First-principles data

- Cr2NiAs3 (R-3c): r2SCAN meta-GGA largest local moment 2.75 μB, saturation magnetic polarisation Js 0.00 T, absolute spin polarisation at the Fermi level 0.0 %, ferromagnetic stabilization energy relative to the lowest competing magnetic order -41 meV per magnetic atom